Calculated properties

Task: estimate the SCAN+rVV10 result for CdK$_2$Cs$_2$P$_2$ in No. 166.
Answer: directional harmonic mean hole mass ⟨1/m$_h$*⟩⁻¹ 1.446 m₀